| crystal | functional | remark | result |
|---|---|---|---|
| ZnS0.3125Se0.5Te0.1875–ZnS1−xSex (x = 0.75) heterointerface, coherently strained to (001)-oriented GaAs | HSE06 + SOC | - | conduction band step from the first layer to the second layer 0.002 eV; valence band step from the second layer to the first layer 0.306 eV; calculated bandgap of the first layer 2.115 eV; calculated bandgap of the second layer 2.423 eV |
| AlAs1−xSbx (x = 0.5)–Al0.8125Ga0.1875As0.4375Sb0.5625 heterointerface, coherently strained to (110)-oriented GaAs0.3125Sb0.6875 | HSE06 + SOC | - | conduction band step from the first layer to the second layer 0.086 eV; valence band step from the second layer to the first layer -0.135 eV; calculated bandgap of the first layer 1.566 eV; calculated bandgap of the second layer 1.517 eV |
| PbTixGe1−xO3 (x = 0.75)–BaTiO3 heterointerface, coherently strained to (001)-oriented BaTiO3 | a dielectric-dependent hybrid + SOC | this method failed a lab check: barrier for electrons | conduction band step from the first layer to the second layer -0.103 eV |
| AlxGa1−xP (x = 0.0625)–AlxGa1−xP (x = 0.5) heterointerface, coherently strained to (001)-oriented Al0.5Ga0.5P | HSE06 + SOC | - | conduction band step from the first layer to the second layer -0.239 eV; valence band step from the second layer to the first layer 0.272 eV; calculated bandgap of the first layer 2.200 eV; calculated bandgap of the second layer 2.233 eV |
| InP–In0.375Al0.1875Ga0.4375As heterointerface, coherently strained to (001)-oriented InP | HSE06 + SOC | - | conduction band step from the first layer to the second layer -0.063 eV; valence band step from the second layer to the first layer -0.395 eV; calculated bandgap of the first layer 1.384 eV; calculated bandgap of the second layer 0.926 eV |
| Al0.875Ga0.125As0.1875Sb0.8125–In0.1875Al0.125Ga0.6875Sb heterointerface, coherently strained to (110)-oriented GaSb | HSE06 + SOC | - | conduction band step from the first layer to the second layer -0.308 eV; valence band step from the second layer to the first layer -0.509 eV; calculated bandgap of the first layer 1.443 eV; calculated bandgap of the second layer 0.627 eV |
| InAs–InAs1−xPx (x = 0.1875) heterointerface, coherently strained to (110)-oriented GaSb | HSE06 + SOC | - | conduction band step from the first layer to the second layer 0.056 eV; valence band step from the second layer to the first layer 0.051 eV; calculated bandgap of the first layer 0.253 eV; calculated bandgap of the second layer 0.360 eV |
| InAs–In0.8125Al0.1875As0.625Sb0.375 heterointerface, coherently strained to (001)-oriented InAs | HSE06 + SOC | - | conduction band step from the first layer to the second layer 0.396 eV; valence band step from the second layer to the first layer -0.295 eV; calculated bandgap of the first layer 0.300 eV; calculated bandgap of the second layer 0.401 eV |